First-principles data

[r²SCAN] Sr2Cu2InSi [P4mm], in the Sr2Ir2InSi lattice: density of states within about 0.2 eV of the Fermi energy = 0.518 states/eV per atom, polarization-averaged intraband plasma energy = 4.101 eV, Drude ħω_p (ab-plane component) = 4.795 eV, intraband plasma frequency ωp (E ∥ c) = 2.113 eV, directionally averaged resistivity–mean free path product = 16.44 10⁻¹⁶ Ω m², resistivity–mean free path product in the basal plane = 12.11 10⁻¹⁶ Ω m²
[mBEEF] MoZn3 [Pmm2], in the MoPd3 lattice: density of states within about 0.2 eV of the Fermi energy = 0.357 states/eV per atom, avg. Fermi velocity vF = 4.326 10⁵ m/s
[HISS+SOC] W4AlC2As [P-6m2]: density of states within about 0.2 eV of the Fermi energy = 0.468 states/eV per atom
[r²SCAN+SOC] MgTiZn [P4/nmm], on the lattice of MgHfZn: density of states within about 0.2 eV of the Fermi energy = 0.676 states/eV per atom
[DFT-LDA] HfPdAgAl [F-43m], at 20 GPa: density of states within about 0.2 eV of the Fermi energy = 0.354 states/eV per atom, avg. Fermi velocity vF = 5.376 10⁵ m/s
[r²SCAN] CuAs [P-3m1]: density of states within about 0.2 eV of the Fermi energy = 0.372 states/eV per atom, avg. Fermi velocity vF = 7.663 10⁵ m/s, polarization-averaged intraband plasma energy = 6.205 eV, Drude ħω_p (ab-plane component) = 6.660 eV, intraband plasma frequency ωp (E ∥ c) = 5.176 eV, directionally averaged resistivity–mean free path product = 11.06 10⁻¹⁶ Ω m²
[HSE] Sn3Ge5 [P-43m]: density of states within about 0.2 eV of the Fermi energy = 0.036 states/eV per atom
[OFR2] Ti2W5 [R-3m]: density of states within about 0.2 eV of the Fermi energy = 0.895 states/eV per atom